Calculated properties

Calculations on an isolated Pd atom on TiN(111) capped with a complete layer of O on the lattice sites of the next N layer with transition-state theory on r2SCAN+rVV10 (remark: this method missed its lab check on barriers; an idealized termination) yield a rate constant k_hop(25 °C) per path, easiest direction of 6.8e+09 s⁻¹ and a rate constant k_hop(100 °C) per path, easiest direction of 1.8e+10 s⁻¹. Calculations on a C atom (in C4H11NSi; bonded to 2 H, N and C; one of 2 alike) of reacted SiH3(NEt2) (split into C4H11NSi (on Ir and O), OH (with O from the slab, with no bond to the surface) and H (on Ir)) on 0.25 ML O(fcc)/Ir(111)-(2×2) (areal coverage of 0.98 per square nanometer) with RPBE ΔSCF on r2SCAN+rVV10 geometries (remark: its lab check passed, but had no case like this; other products may be lower) yield a C 1s BE (vs. EF, one-point calibration to experiment) of 284.97 eV. With r2SCAN on HSE06 geometries, we obtain for Ru_Zr in baddeleyite (zirconia) (charge 0, spin 1, about C1 symmetry, nucleus: Ru with 6 O at 1.89 to 2.17 Å, part of the defect and with the most spin) (remark: transition-metal guests' couplings missed their lab check; the orbital term is left out, and may be large) a ¹⁰¹Ru isotropic hyperfine constant of 76.3 MHz and a dipolar hyperfine coupling T of ruthenium-101 (A∥ = a_iso + 2T) of -18.1 MHz. Calculations on the RhAl/Ga₀.₆₇Sc₀.₃₃N/RhAl stack in short circuit ((0001)-oriented wurtzite film, Al-terminated (001) electrodes) (8 cation planes thick, ordered alloy with zigzag chains of the rarer cation, CsCl-type RhAl strained to fit the film, abrupt single-domain model, at the interface that the polarization points away from) with r2SCAN+rVV10 (remark: not checked against measurements) yield a 2D density of N(film)···Al(electrode) close contacts of 10.6 per nm², a d_min(N_film–Al_electrode) of 1.88 Å, an interatomic distance averaged over N(film)···Al(electrode) contacts of 1.93 Å, a 2D density of Ga(film)···Al(electrode) close contacts of 4.7 per nm², a d_min(Ga_film–Al_electrode) of 2.87 Å and an interatomic distance averaged over Ga(film)···Al(electrode) contacts of 2.89 Å. Calculations on a Zr atom (in C9H17N2Zr; bonded to 2 N and 5 C, and to 2 O of the surface) of the adsorbed product of the step O-H* + ZrCp(NMe2)3 → O-Zr(C5H5)(NMe2)2* + HNMe2 on hydroxylated (1̄11) face of monoclinic-phase HfO₂ bearing 2.3 terminal and 2.3 bridging OH groups per square nanometer (areal coverage of 0.76 per square nanometer) with r2SCAN on r2SCAN+rVV10 geometries (remark: the product may have lower forms) yield an initial-state Bader charge of Zr (no core hole) of 2.36 e, a net Bader charge of the core-ionized zirconium atom, core-hole charge included of 2.24 e and a ΔN_Bader of the adsorbate (core-hole state minus ground state, overestimates charge transfer) of 0.38. Calculations on Ni(CH2CHCH2)Cp adsorbed on Ni/Si-terminated NiSi(111) precovered with 1.9 (Cp) per nm² (supercell area of 1.54 nm²) with optB88-vdW//rev-vdW-DF2 (remark: the same calculation in rev-vdW-DF2 missed its lab check on clean surfaces; the clean surface's cell may differ in width) yield a weakening of adsorption relative to the clean surface (positive if weaker) of -0.12 eV. Calculations on HCl cleavage of the Ti-N bond in Ti(NH₂)₃-NHTi(NH₂)₃, a cluster model of N-rich Ti nitride, in aqueous solution (3 additional explicit water molecules, 1 M preassociated etchant, direct pathway without adduct formation) with ωB97M-V/SMD//B3LYP-D4 (remark: this method missed its lab check; the change with temperature is unreliable; the metal has fewer neighbors than in many solids, so may react far more easily than its film; the metal may hold too few waters; ωB97M-V's barriers on metals are below measured ones; forms with a further bridge, which can be much lower, were left out) yield a Gibbs free energy barrier at 80 °C (largest rise from the reactants or any preceding minimum) of 72.0 kJ/mol and a log10 k (Eyring, per bond, k in s⁻¹, 80 °C, 1 M preassociated etchant) of 2.2. With r2SCAN, we obtain for Si_Ga–Si_Ga in zincblende gallium phosphide (charge 0, Cs symmetry, atom: the defect's Si with the longer distance to its nearest P, with 4 P and 1 Si as neighbours) (remark: the structure may be metastable in r2SCAN) a single-atom spring constant k_max along the stiffest direction with all other atoms clamped of 16.1 eV/Å², a middle eigenvalue of the on-site force-constant matrix with all other atoms held fixed of 15.7 eV/Å² and a self-force constant along the softest principal axis with the rest of the lattice frozen of 3.92 eV/Å². Calculations on SiF₃-Si(OH)₃ (Si cluster model), second transition state of Si-Si bond hydrolysis in water (3 further explicit waters, in pure water, associative path; at this point: Si-Si breaks and H transfer) with ωB97M-V/SMD//B3LYP-D4 yield a bond order (Wiberg) of the Si–Si linkage to the departing fragment of 0.18, a partial charge on the central Si from IAO population analysis of 2.05 e and an IAO partial charge of the leaving silicon atom of 0.94 e. Calculations on Sn-substituted cubic BN (F-43m) ([Sn] = 5.3×10²¹ cm⁻³, 6.25% of B sites) (periodically doped with neutral impurities, r2SCAN cell parameters from before doping, excluding SOC) with LAK on r2SCAN geometries (remark: the same calculation in HSE06 missed its lab check) yield a m*e,opt of 0.588 m_e and an unscreened plasma frequency of 3.53 eV. With r2SCAN+rVV10, we obtain for the reaction O-H* + Si2Cl6 → O-Si(SiCl3)Cl2* + HCl (first ligand exchange; SiCl3 = trichlorosilyl) on hydroxylated MgO(111), with 13.1 bridging OH per nm² (cell area 0.91 nm²) (remark: this method missed its lab check on barriers) a ΔE‡ from the start of the reaction path of 0.48 eV, an ETS relative to the separated reactants of 0.08 eV, a ΔE‡_rev (from an intermediate) of 1.91 eV and an overall energy barrier including desorption (largest rise from any state to a subsequent one) of 0.63 eV. With HISS, we obtain for C occupying one Si site near the interface between (112̄0)-oriented 4H-SiC and its SiO₂ overlayer (0.9 Å on the 4H-SiC side of interface 1) (remark: one site in one model; the same calculation in HSE06 missed its lab check) an ε(+1/0) − E_VBM, 4H-SiC of 0.07 eV and an ε(0/-1) − E_VBM, 4H-SiC of 3.49 eV. With HSE06, we obtain for tetragonal (P42/nmc) Hf0.5Zr0.5O2 with Al on 3.12% of the cation sites and H on 1.56% of the anion sites (stress-free, one quasi-random Zr16Hf15AlO63H cell) (remark: not checked against measurements; the tetragonal cell is distorted, and is tetragonal only on average) a calculated band gap Eg (counting any defect levels) of 5.79 eV. With RPBE, we obtain for Mg at the Σ7 (0001) twist grain boundary in hcp Ru (A = 1.33 nm² per solute) (remark: the same calculation in r2SCAN missed its lab check) a segregation energy at the most stable site, relative to a substitutional site in bulk Ru (negative = favorable segregation) of -0.70 eV. With r2SCAN, we obtain for one impact of a neutral 50 eV Ar atom on α-quartz SiO₂(0001) (9.7 geminal silanols per nm²) with 9.7 OH per nm² replaced by F (straight down the normal, aimed 1.19 Å off the F atom sitting 1.3 Å above the top and 1.39 Å off the Si atom at the top, slab at 0 K) (remark: not checked against measurements; one trajectory, not a mean) a permanent energy change of the relaxed substrate and any sputtered or scattered species at rest, referenced to the unbombarded substrate and free projectile of 4.03 eV. With r2SCAN+rVV10, we obtain for the removal of one surface atom as SnBr4(g) on SnO₂(110) (rutile, initially clean) following 1:2 O-to-Br exchange of 4.7 O/nm² (1.29 nm² supercell) (remark: not checked against measurements; an upper bound; sensitive to the slab's thickness) a removal energy at the easiest site found, with any ligands taken from the surface of 2.38 eV. With PBEsol, we obtain for the band of the torsion of CH3 bonded to N (mixed with the skeletal bend at Si bonded to three C and N; one mode per cell) at the reacting site after the step SiMe3(NMe2) → SiMe3* + NMe2* on bare β-Si3N4(0001) (1.5 nm² cell) (remark: such values missed their lab check in r2SCAN+rVV10; the product may have lower forms; less sure, as it couples to atoms that were held) a vibrational frequency in the harmonic approximation of 351 1/cm. Calculations on B_Ge–Fᵢ in zincblende SiGe (an ordered alloy, charge -1, spin 1/2, about Cs symmetry, nucleus: Si with 4 Ge at 2.36 to 2.41 Å, 2.36 Å from the atom with the most spin, mean of 2 alike) with PBEsol on HSE06 geometries (remark: this charge is never the stable one; probably depends on the cell's size) yield a ∫(ρ↑ − ρ↓) dV over the atom's Voronoi cell of 0.041 electrons. With rev-vdW-DF2, we obtain for CH₂OH* on Cl-precovered Mo(110), 8.9 Cl nm⁻² (supercell area of 1.12 nm²) (remark: the layer rearranges into a higher form than its reference, and a lower one may exist) a closest C(ads)–Mo(surf) contact of 2.28 Å, a closest O(ads)–Mo(surf) contact of 2.17 Å, a C-H bond length of the adsorbed species of 1.10 Å, a C-O bond length of the adsorbed species of 1.47 Å and an O-H bond length of the adsorbed species of 0.99 Å. With r2SCAN, we obtain for substitutional N on the Si site with added H near the Si₃N₄/Si(001) interface (4.3 angstroms inside the silicon from interface 1) (remark: one site in one model; one charge is only metastable; the passivant doesn't stay bonded at the defect; the same calculation in HSE06 missed its lab check) an ε(+2/0) − E_VBM, Si of -0.02 eV and an ε(+1/0) − E_VBM, Si of -0.23 eV. Calculations on the reaction CH3O* → CH3* + O* on Si-terminated HfSi(210) (axes b < c < a) with r2SCAN+rVV10//rev-vdW-DF2 (remark: the same calculation in rev-vdW-DF2 missed its lab check; a structure isn't fully relaxed) yield an Ea from the adsorbed reactant of 1.29 eV. Calculations on O-deficient Sr-doped monoclinic HfO₂ (P21/c), 3.12% of cations replaced by Sr, 1.56% of O sites vacant to balance the dopant and 3.12% more vacant and uncompensated (stress-free, Hf₃₁SrO₆₁ SQS supercell, one configuration) with r2SCAN+rVV10 yield a mean atomic charge of Sr from Bader analysis of 1.52 e, a mean atomic charge of Hf from Bader analysis of 2.64 e and a mean atomic charge of O from Bader analysis of -1.36 e. Calculations on Be on Sb's site in stibnite Sb2S3 [Pnma] (on the 4c site with 6 S neighbours at a mean 2.84 Å) with r2SCAN+rVV10 with HSE06 band edges (remark: this method missed its lab check) yield a (1-/1+) level relative to the valence band maximum of 0.65 eV and a (1-/1+) level's depth below the conduction band minimum of 1.17 eV. Calculations on the reaction Si-O + HCl → Si-Cl + H-O of one molecule with one Si-O bond in SiOCN glass (H atomic fraction 11%, model stoichiometry Si₄₀O₄₀N₁₈C₁₀H₁₄) (bond with the minimum transition-state energy among those sampled) with r2SCAN on r2SCAN+rVV10 geometries (remark: barely checked against measurements; the glass is a bond-switching model; probably about 0.2 eV too low, to judge by coupled cluster on molecules) yield an activation barrier ΔE‡ referenced to the molecule's most stable precursor state at the bond of 0.93 eV.